Simulation summary

According to DFT-r2SCAN, the N(O) defect in OsO3 (No. 221) (substitution level 1/24) (remark: doubtful) has a substitution energy of 2.6 eV.
At the DFT-PBEsol level, the Si(Sn) defect (site 2 of 2) in HfSn3O8 (No. 21) (substitution level 1/12) shows a substitution energy of -1.9 eV.